Calculated properties

At the DFT-r2SCAN level, tetragonal ScMgRh2 (#123) shows a Sc 3d electron count per atom (filled states) of 1.8, a barycentre of the filled part of the Sc 3d band referenced to the Fermi energy of -2.30 eV, a Rh 4d electron count per atom (filled states) of 8.6 and a barycentre of the filled part of the Rh 4d band referenced to the Fermi energy of -2.19 eV.